formula, space group, method, B_0 [GPa]
MnCoN2, #122, r2SCAN, 170
Sb4Se3, R-3m, r²SCAN+D4, 33
MnLaSi, #129, r2SCAN, 61
Bi2Zr10CaSrN5, #115, r2SCAN, 103
Li2MoO4, R-3, r²SCAN+U, 47
CoHf3Si3, #12, r2SCAN, 169
Bi2W5Ta6, #139, r2SCAN, 104
Al2Ru2Nd2B, #139, r2SCAN, 106